- VNi₅Ga₄ in P4/mmm, #123: r2SCAN meta-GGA DOS(EF) 0.51 per eV per atom
- LiGeBS₄ in I4̄, #82: r2SCAN meta-GGA bandgap pressure coefficient αP 8.2 meV/GPa, calculated volumetric deformation potential of the energy gap -0.38 eV, calculated logarithmic volume derivative of the minimum direct bandgap -2.51 eV, bulk modulus 46.3 GPa
- C₁₃H₁₅CuN₃O₅ in Pc, #7: HSE06 hybrid DFT maximum absolute site-projected moment within Cu spheres 0.73 Bohr magnetons
- Rb2CuSbCl6 in Fm-3m: HSE06 hybrid DFT calculated Eg 1.63 eV
- Ca₂Ni₃PtP₄ in P4̄m2, #115: r2SCAN meta-GGA volume 14.9 Å³/atom
- Ba₂Zn₃Ga₄Sn in P4̄m2, #115: r2SCAN meta-GGA worst-axis resistivity scaling figure of merit ρ0 × λ 37.9 ×10⁻¹⁶ Ω m²
- Rb₂YNpTe₄ in P2/m, #10: r²SCAN+rVV10 energy above the convex hull 3 meV/atom, cohesive energy (E_coh) 4.16 eV per atom, theoretical density 5.53 g/cm³, spin-orbit-corrected formation energy per atom -1.508 eV per atom
- NaZnZr₂F₁₁ in C2/m, #12: r2SCAN meta-GGA average volume of sodium atoms by Bader partitioning 8.3 Å3, average volume of zinc atoms by Bader partitioning 8.7 Å3, average volume of zirconium atoms by Bader partitioning 9.5 Å3, average volume of fluorine atoms by Bader partitioning 15.7 Å3
- K₃Mo₂O₆F₃ in P6₃/mmc, #194: r2SCAN meta-GGA Vzz at the Mo nucleus 10.0 ×10²¹ V/m², quadrupole asymmetry parameter for molybdenum 0.00, size of the Mo NMR quadrupolar coupling CQ 5.33 MHz, highest ν_NQR(Mo) 1.60 MHz, Vzz at the O nucleus 1.95 ×10²¹ V/m², quadrupole asymmetry parameter for oxygen 0.44
- C₂₂H₁₂S₄ in C2/c, #15: r²SCAN+rVV10 energy separation between the two highest valence bands 0.00 eV
- post-perovskite MgGeO3 in Cmcm: r²SCAN + spin-orbit coupling VB spin splitting 0.00 meV, linear-in-k valence-band spin-splitting parameter 0.00 eV Å, conduction band spin-splitting energy 0.00 meV, k-linear conduction-band spin-splitting coefficient 0.00 eV Å
- AgCrSnSe2S2 in Imm2: r2SCAN meta-GGA single-crystal elastic constant C44 36.9 GPa, single-crystal elastic constant C55 35.0 GPa, single-crystal elastic constant C66 16.9 GPa